compound  space group  case  functional  magnetic moment on the Re atom [μ_B]  defect relaxation volume [Å3]  shortest rhenium-hafnium distance [Å]
hafnium (Hf)  P6₃/mmc, #194  substitutional Re  r2SCAN  0  -8.0  2.74